Calculated properties

- stepped silicon (001)-(2×1) surface, rebonded SB edge structure, all other surface sites capped by H, reaction AsH2C(CH3)3(g) → AsHC(CH3)3* + H* (dissociative adsorption) at the two atoms of the upper terrace's last dimer (bare Si and bare Si), slab model with a 4.73 nm² lateral cell: RPBE//r2SCAN+rVV10 (remark: r2SCAN+rVV10 missed its lab check on barriers) activation barrier (from the adsorbed state) 0.37 eV, transition-state energy (relative to the separated reactants) -0.02 eV, reverse barrier 1.63 eV
- α-cristobalite SiO2(101) terminated by 4.9 non-geminal single silanol groups per nm², reaction O-SiMe3* + NH2 → O-SiMe2(CH2)* + NH3 (hydrogen abstraction by a radical; following O-H* + SiMe3(NMe2) → O-SiMe3* + HNMe2; the grafted Si is bonded to one O of the surface), slab model with a 1.63 nm² lateral cell: HSE06-D3(BJ)//r2SCAN+rVV10 (remark: not checked against measurements; depends on whether the radical takes a hydrogen bond) activation barrier (from the adsorbed state) 0.69 eV, transition-state energy (relative to the separated reactants) 0.23 eV, reverse barrier (from the adsorbed products) 0.72 eV
- amorphous Si3N4 with 4.3 NH2 and 4.3 NH per 100 Å² of surface, reaction AsH3 → AsH2* + H* (with the H going to the surface's N, opening one of the surface's Si-N bonds), 1.16 nm² of surface per supercell: HSE06-D3(BJ)//r2SCAN+rVV10 (remark: r2SCAN+rVV10 missed its lab check on barriers; its edge-sharing tetrahedra may be unusually reactive; one patch of a glass that a learned potential made; the slab has a lower form) activation barrier (from the adsorbed state) 1.04 eV, transition-state energy (relative to the separated reactants) 0.53 eV
- unrelaxed (coherent) Si0.5Ge0.5(001)-(2×1) layer with the in-plane lattice of Si, −2.0% strain, H-terminated surface, reaction SiCl2(g) + H* → SiHCl2* (insertion in a surface bond) at a surface Si atom, slab model with a 2.36 nm² lateral cell: r2SCAN+rVV10 (remark: not checked against measurements; one random arrangement of the alloy) activation barrier (from the adsorbed state) 0.59 eV, transition-state energy (relative to the separated reactants) -0.06 eV, reverse barrier 1.97 eV, overall barrier (largest rise from any state to a later one) 0.59 eV
- a-Al2O3 slab with 7.2 surface OH per nm², reaction O-H* + Ru(EtCp)(NC4H4) → O-Ru(NC4H4)* + EtCpH (Ru(EtCp)(NC4H4) = (ethylcyclopentadienyl)(pyrrolyl)ruthenium), 1.11 nm² of surface per supercell: optB88-vdW//r2SCAN+rVV10 (remark: r2SCAN+rVV10 missed its lab check on barriers; a lower path may exist; one patch of a glass that a learned potential made; the slab has a lower form) activation barrier (from the adsorbed state) 2.51 eV, transition-state energy (relative to the separated reactants) 0.33 eV